Within HSE06+D3(BJ), an O vacancy near the interface between amorphous HfO₂ and monolayer WS₂, HfO₂ on top (a-HfO₂ side, 4.3 Å from interface 2, site with 4 Hf nearest neighbors) (remark: one site in one model; one charge is only metastable; this method missed its lab check) is found to have a vertical charge transition level (0 → +1, at the charge-0 geometry) above the valence band edge of monolayer WS₂ of 1.66 eV, an ionic relaxation energy in charge state +1 after a vertical transition from charge state 0 of 0.92 eV and a mass-weighted atomic displacement on charge capture or emission, ΔQ (+1/0) of 2.8 amu^½ Å.